Calculated properties

| Formula | Symmetry | Case | Theory | Remark | ΔE vs. the undeformed cell [meV per atom] | Mean in-plane stress σ$_{∥}$ (positive = tensile) [GPa] |
|---|---|---|---|---|---|---|
| tetragonal PbTiO3 | P4mm | +2% biaxial strain in the (001) plane | PET-OMat-S (machine-learned potential) | doubtful: it relaxed to a cell whose proportions differ from the given one's by over 8% | 5.201 | 2.802 |
| ordered Ga$_{0.5}$Al$_{0.5}$N | P3m1, #156 | +1% biaxial strain in the (0001) plane | DFT-PBE | - | 2.866 | 4.101 |
| SnSi7 | P-43m | +1% biaxial strain in the (001) plane, other dimensions held | PET-OMAD-S (machine-learned potential) | - | 2.374 | 1.717 |
| Fe$_{3}$Co$_{3}$LiGe$_{4}$ | R3m, #160 | +0.5% biaxial strain in the (11-20) plane | PET-OMat-S (machine-learned potential) | - | 0.543 | 1.352 |